First-principles data

| Compound | Space group | Case | Functional | Remark | Result |
|---|---|---|---|---|---|
| TiAl | P4/mmm | L10 structure, in shear on (111) along [11-2], other stresses relaxed | RPBE | the same calculation in r2SCAN missed its lab check; in r2SCAN an instability sets in before the peak | theoretical shear strength at the first true-stress peak 5.35 GPa |
| zirconium mononitride (ZrN) | Fm-3m | shear plane (110), shear direction [1-10], isotropic tension held at 2 GPa, remaining stresses relaxed, with the hydrostatically expanded crystal as the stress and strain reference | GGA-PBEsol | not checked against measurements; in r2SCAN an instability sets in before the peak | theoretical shear strength at the first true-stress peak 26.5 GPa; engineering shear strain at peak shear stress 17.5 % |